Calculated properties

## KHgBr3 in Pm-3m, #221
optB86b-vdW results
density of states within about 0.2 eV of the Fermi energy: 0.178 states/eV per atom

## C12H8AuN5O3 in C2, #5
SevenNet-l3i5+D3(BJ) (machine-learned potential) results
V/N: 11 Å3/atom

## CsMgIrCl6 in P312, #149
GGA-PBEsol results
mass per unit volume: 3.531 g/cc
average nearest-neighbor distance: 2.477 Å
unit-cell parameter a: 6.256 Å
unit-cell edge length c: 7.799 Å
average nearest-neighbor distance at the 6-coordinate Cs site: 3.409 Å

## W2NiPt in Pmm2, #25, at 2 GPa
HSE03+SOC results
density of states within about 0.2 eV of the Fermi energy: 0.520 states/eV per atom
avg. Fermi velocity vF: 4.516 10⁵ m/s

## TiTaCo4Ir2 in Pmm2, #25
PBEsol+DMFT results
maximum dynamically screened moment of a d shell in the paramagnetic state: 0.461 μ_B
largest instantaneous d-shell magnetic moment: 1.594 μ_B
quasiparticle mass renormalization: 1.519

## Sc2Si4O11 in P-1, #2, uniaxial strain ε = -1.6% along [100]
r²SCAN+D3(BJ) results
V/N: 14 Å3/atom

## TiAgZn6 in P4/mmm, #123
PET-MAD-S 1.6 (machine-learned potential) results
V/N: 15 Å3/atom

## SrSc2O4 in C2/m, #12
HSE06+D3(BJ) results
calculated band gap: 4.8 eV